DFT results

When ZrAuIn (F4̄3m, no. 216) is calculated with r2SCAN, the ΔHf is -0.62 eV/atom.

When Ca₄MgTe₅ (R3̄m, no. 166) is calculated with HSE06, the theoretical direct band gap is 3.198 eV and the directionally averaged hole effective mass (harmonic mean) is 0.375 m_e.

We ran HSE06 on ordered CdS₀.₄Te₀.₆ (I4̄m2, no. 119) and found that its theoretical direct band gap is 1.419 eV.

When Li2MgHgSb2 (P-4m2) is calculated with SOGGA (remark: without LO-TO splitting), the highest Γ-point phonon frequency is 318 1/cm.

We ran PBEsol on Ta2WTiC2 (Pm) and found that its EPC constant λ is 0.217 and its electron mean free path at 300 K is 8.825 nm.

We ran HSE06 on ordered In₀.₅Al₁.₅NAs (P3m1, no. 156) and found that its ΔHf is -0.35 eV/atom.

We ran r2SCAN on Cr₂MoRh₆Pt₃ (C2/m, no. 12) and found that its theoretical bandgap energy is 0.00 eV.

When Ge₅SnS₅Te (P3m1, no. 156) (-2.4% biaxial strain in the (0001) plane) is calculated with LDA, the atomic volume is 21.3 Å^3/atom.

When ZrSnSSe₃ (P3m1, no. 156) (at 2 GPa) is calculated with vdW-DF (remark: without LO-TO splitting), the highest Γ-point phonon frequency is 290 1/cm.

When AgCu3 (Cmmm) is calculated with PBEsol, the atomic volume is 12.8 Å^3/atom.

When TiNbSn2As2 (P4mm) is calculated with PBEsol, the ΔHf is -0.25 eV/atom.

When CaBeSi₂As₄ (I4̄, no. 82) is calculated with PBEsol (remark: without LO-TO splitting), the highest Γ-point phonon frequency is 404 1/cm.

We ran PBEsol on ordered Mg₀.₂Hg₀.₈Se₀.₂Te₀.₈ (R3m, no. 160) and found that its elastic constant C44 is 11.86 GPa, its VRH Poisson's ratio is 0.356, its longitudinal sound speed in the polycrystalline material is 2.895 km/s, its vt (polycrystal) is 1.369 km/s and its elastic-constant Debye temperature TD is 142.9 K.

We ran r²SCAN+D3(BJ) on Rb2HfF4Cl2 (C2/m) (remark: doubtful: it includes the strain energy of another functional's geometry) and found that its ΔHf is -3.26 eV/atom.

When ordered Ta₂Al₀.₅Ga₀.₅ (I422, no. 97) is calculated with PET-MAD-S 1.6 (machine-learned potential), the incompressibility is 169 GPa.

When BeCdSe₂ (P4̄m2, no. 115) is calculated with B3PW91, the theoretical bandgap energy is 2.82 eV.

We ran HSE06 on ordered In₀.₆Ga₀.₄P₀.₈As₀.₂ (Imm2, no. 44) (-1.5% biaxial strain in the (001) plane) and found that its theoretical direct band gap is 1.393 eV, its strain energy per atom is 3.831 meV atom⁻¹ and its mean in-plane stress (negative in compression) is -1.733 GPa.

We ran r²SCAN+SOC on NbMoRuPt (Pmmm) and found that its N(E) within ~0.2 eV of EF is 0.709 states/eV per atom and its avg. Fermi velocity vF is 5.868 10⁵ m/s.

When ordered Sn₀.₅Si₀.₅O₂ (Cmmm, no. 65) is calculated with PBEsol, the softest optical mode frequency at q = 0 (negative if unstable) is 135.1 1/cm, the Tr(κL)/3 at 300 K is 30.58 W m⁻¹ K⁻¹ and the average lattice thermal conductivity of the isotopically pure crystal at 300 K is 31.86 W m⁻¹ K⁻¹.

We ran r2SCAN on YSc3S8 (P1) and found that its atomic volume is 20.5 Å^3/atom.

When YC₈ (P6/mmm, no. 191) is calculated with r2SCAN, the ΔHf is -0.10 eV/atom.

When Cd3Zn2Se3STe (Cm) (+1% uniaxial strain along [010]) is calculated with HSE06, the atomic volume is 26.9 Å^3/atom.

When YB (Cmcm, no. 63) is calculated with MACE-MPA-0 (machine-learned potential) (remark: without LO-TO splitting), the highest Γ-point phonon frequency is 877 1/cm.

We ran PBEsol on Sc₂Ni₂Zn (Immm, no. 71) and found that its resistivity ρ at 300 K is 20.0 μΩ·cm.

We ran PBEsol on MgTaRu₂ (P4/mmm, no. 123) (remark: without LO-TO splitting) and found that its highest Γ-point phonon frequency is 329 1/cm.

We ran HSEsol on Eu2Co4AsP3 (Amm2) and found that its spin polarization near EF is 18.27 % and its highest spin magnetic moment among all atomic sites is 6.866 μ_B.

When Ta₂W₃Ru₄ (P3̄m1, no. 164) is calculated with AM05 (remark: doubtful), the N(E) within ~0.2 eV of EF is 1.123 states/eV per atom.

When ordered Cd₀.₇₅Hg₀.₂₅Te (Pmm2, no. 25) is calculated with LDA, the softest optical mode frequency at q = 0 (negative if unstable) is 23.89 1/cm.

When NaLi₂Se₈S (Imm2, no. 44) is calculated with HSE06, the N(E) within ~0.4 eV of EF is 0.236 states/eV per atom.

When Ta₄Cr₃ (P6/mmm, no. 191) (+3.6% uniaxial strain along [0001]) is calculated with r2SCAN, the N(E) within ~0.2 eV of EF is 0.760 states/eV per atom, the strain energy per atom is 19.48 meV atom⁻¹ and the uniaxial stress σ (positive in tension) is 10.92 GPa.

When ScTiCu4GeAl (P4/mmm) is calculated with HISS, the theoretical bandgap energy is 0.00 eV.

We ran HSE06 on EuPd₂Pt₂Ag (Imm2, no. 44) and found that its N(E) within ~0.2 eV of EF is 0.461 states/eV per atom, its spin polarization near EF is 15.93 % and its highest spin magnetic moment among all atomic sites is 6.894 μ_B.